Computed values

At the RPBE level, W at the (20-21)[1-210] symmetric tilt grain boundary in hcp Ru (one solute atom per 0.72 nm²) (remark: only its sign in r2SCAN was checked against measurements) shows a Δ(2γ_int) per solute atom in the Rice-Wang model, solute in the as-cleaved position (negative = embrittling) of 0.37 eV.
At the RPBE level, Co substituting for Al at the Σ3 (112)[1-10] symmetric tilt grain boundary in NiAl with the CsCl structure (1 solute atom per 0.80 nm²) (remark: not checked against measurements) shows a change in Griffith work of interfacial separation per solute atom (Rice-Wang, negative if embrittling), solute at the energetically preferred site on either fracture surface of 0.29 eV.
At the RPBE level, interstitial B at the RuAl(110)/Ta-terminated WC-type TaN(0001) interface (area per solute 1.51 nm², supercell with 6:10 surface cells, rotation angle 24.7°, in-plane strains in TaN of 1.6% and -0.5%) (remark: the same calculation in r2SCAN missed its lab check; an idealized interface, with no sites tried inside the TaN; the conductor would break within itself first) shows a free-surface minus interface segregation energy per solute atom (Rice-Wang, negative = embrittling), with the solute on the RuAl fracture surface of -0.27 eV.
At the DFT (r2SCAN) level, interfacial C in the Cu(111)/Ti-TiN(111) coincidence interface (Ti-terminated TiN) (area per solute 0.66 nm², supercell with 4:3 surface cells, rotation angle 30°, in-plane strains in TiN of -2.4% and -2.4%) (remark: this method missed its lab check; an idealized interface, with no sites tried inside the TiN; the conductor would break within itself first) shows a Rice-Wang strengthening energy per solute atom (positive = strengthening, negative = embrittling), solute remaining on the Cu surface of 2.07 eV and a Δ(2γ_int), solute on the Cu fracture surface of 0.50 J m⁻².